DFT results

HSE06, with r2SCAN's spin-orbit correction predicts that CsGaSb2 (Pna21) (wavelength: 670, thickness: 2000, diameter: 20, bias: 3, gap: HSE06, bands: semilocal) has a computed bandgap of the photodiode absorber of 1.70 eV.

HSE06, with r2SCAN's spin-orbit correction gives Ca2ScIn2GaO8 (Cm) a computed bandgap of the photodiode absorber of 3.27 eV.

HSE06, with r2SCAN's spin-orbit correction predicts that Cd₂(CN₂)F₂ (P3̄m1) (wavelength: 248, thickness: 2000, diameter: 50, bias: 3, gap: HSE06, bands: semilocal) has a computed bandgap of the photodiode absorber of 3.36 eV.

HSE06, with r2SCAN's spin-orbit correction gives Bi2ThO4Cl2 (I4/mmm) (wavelength: 248, thickness: 2000, diameter: 80, bias: 5, gap: HSE06, bands: semilocal) a computed bandgap of the photodiode absorber of 2.73 eV.

HSE06, without spin-orbit coupling predicts that copper(I) thiocyanate (P6₃mc) has a computed bandgap of the photodiode absorber of 3.50 eV.

HSE06, with r2SCAN's spin-orbit correction predicts that CdZn₂Ge₃As₂P₄ (I4̄2d) (wavelength: 670, thickness: 2000, diameter: 20, bias: 3, gap: HSE06, bands: semilocal) has a computed bandgap of the photodiode absorber of 1.56 eV.

HSE06, with r2SCAN's spin-orbit correction gives KZnGaAs₂ (Pnma) (wavelength: 850, thickness: 1500, diameter: 30, bias: 3, gap: HSE06, bands: hse06) a computed bandgap of the photodiode absorber of 0.78 eV.

HSE06, with r2SCAN's spin-orbit correction gives Li10Au3Zn4GaAl2As10 (C222) (wavelength: 780, thickness: 2500, diameter: 30, bias: 5, gap: HSE06, bands: semilocal) a computed bandgap of the photodiode absorber of 0.91 eV.